Calculated properties

cubic CrN, B at an interstitial site
functional: r2SCAN
binding energy of one added B atom: -4.06 eV
volume that one added B atom takes up: 8.7 Å³
change of the cell's net moment with one B atom added: 1.12 μB

AgIn₃P₂Te₂ (P-4m2), B at an interstitial site
functional: r2SCAN+rVV10
remark: with the framework broken
binding energy of one added B atom: -3.13 eV

CoFe₆Si (P4/mmm), B at an interstitial site
functional: r2SCAN
binding energy of one added B atom: -1.26 eV
volume that one added B atom takes up: 10.7 Å³
change of the cell's net moment with one B atom added: -0.16 μB

OZr₃ (R32), B at an interstitial site
functional: r2SCAN
binding energy of one added B atom: 0.69 eV
volume that one added B atom takes up: 7.0 Å³
change of the cell's net moment with one B atom added: 0.00 μB

HfO₄Zr (P2₁/c), B at an interstitial site
functional: r2SCAN
binding energy of one added B atom: -4.73 eV
volume that one added B atom takes up: 6.0 Å³
change of the cell's net moment with one B atom added: 1 μB

Co₇Ge (Pmm2), B at an interstitial site
functional: r2SCAN
binding energy of one added B atom: -0.82 eV
volume that one added B atom takes up: 7.7 Å³
change of the cell's net moment with one B atom added: -1.07 μB

HfPt₈ (I4/mmm), B at an interstitial site
functional: r2SCAN
binding energy of one added B atom: 0.34 eV
volume that one added B atom takes up: 9.4 Å³
change of the cell's net moment with one B atom added: 0.00 μB

MgOZr₃ (Cmcm), B at an interstitial site
functional: r2SCAN
binding energy of one added B atom: 0.01 eV
volume that one added B atom takes up: 6.9 Å³
change of the cell's net moment with one B atom added: 0.00 μB